| formula | symmetry | theory | interband ε2 (3 eV) | interband ε2 (5 eV) |
|---|---|---|---|---|
| AcPd3Au2 | P6/mmm | r2SCAN meta-GGA | 12 | 6.4 |